{"compound": "Zr₂MoAu", "space_group": "No. 225", "system": "+1% biaxial strain parallel to (001)", "method": "MS-PBEl", "density of states within about 0.2 eV of the Fermi level [states/eV per atom]": 0.796, "mean Fermi velocity [10⁵ m/s]": 4.054, "energy relative to the unstrained cell [meV/atom]": 1.913, "mean in-plane stress, positive in tension [GPa]": 1.773}